Simulation summary

VRu3Te6 (space group R-3) by BEEF-vdW (remark: doubtful: the cell and its end members may not have kept one structure) -> Ru<sub>2</sub>Te<sub>3</sub>–V<sub>2</sub>Te<sub>3</sub> mixing energy (R-3 endmembers as reference) -44.52 meV per atom
V<sub>3</sub>RuTe<sub>6</sub> (space group R-3) by PET-OMat-S (machine-learned potential) (remark: not the ground state; doubtful: the cell and its end members may not have kept one structure) -> Ru<sub>2</sub>Te<sub>3</sub>–V<sub>2</sub>Te<sub>3</sub> mixing energy (R-3 endmembers as reference) 20.82 meV per atom